We ran rev-vdW-DF2 on NH₂(a) → NH(a) + H(a) on the Pt(111) facet (remark: not checked against measurements) and found that its energy of reaction with all species adsorbed separately is -0.10 eV.

We ran optB88-vdW//rev-vdW-DF2 on the reaction CH3C(CH3)OH* → CH3C(CH3)O* + H* on Ir(111) (remark: not checked against measurements) and found that its energy of reaction with all species adsorbed separately is -0.04 eV.

When the COH* → OH* + C* step on the Al-terminated (001) facet of θ-CuAl₂ is calculated with rev-vdW-DF2 (remark: not checked against measurements), the energy of reaction with all species adsorbed separately is -1.59 eV.

We ran rev-vdW-DF2 on CCHCHC(CH)CHC* → CCHCHCCHC* + CH* on Ru(0001) (remark: not checked against measurements) and found that its energy of reaction with all species adsorbed separately is -0.44 eV.